Within r2SCAN+rVV10, the etch step (*O)3SiF + HF(g) + H2O(g) → (*O)2SiF2 + *OH + H2O(g) (HF breaking the Si-O back bond, with H2O as the proton's relay) on hydroxylated low-cristobalite SiO2(101) with 4.9 non-geminal silanols per nm² (periodic surface cell, 1.63 nm² in area) is found to have a silicon-fluorine distance in the transition-state geometry, for the bond that forms of 1.70 Å, a O-H distance at the transition state (a bond that the reaction forms, shorter of two) of 0.99 Å, a O-H distance at the transition state (a bond that the reaction forms, longer of two) of 1.22 Å, a r(F-H) at the TS, bond broken of 1.61 Å, a r(O-H) at the TS, bond broken of 1.20 Å and a r(Si-O) at the TS, bond broken of 1.74 Å.